{"compound": "zirconium dioxide (ZrO2)", "space_group": "P42/nmc, No. 137", "system": "point defect Nb_Zr", "method": "HSE06", "remark": "this charge state isn't settled", "nearest-neighbour Nb–O distance, charge state -3 [Å]": 2.11, "Nb off-site displacement, q = -3 [Å]": 0.47}